DFT results

Sn3ZnO4 in I4mm, tetragonal was studied in PBE+D3(BJ), where its lattice parameter a equals 5.438 Å, its lattice parameter c equals 9.244 Å, its ρ_calc equals 5.899 g/cm3 and its mean distance to the closest neighbouring atom equals 2.098 Å.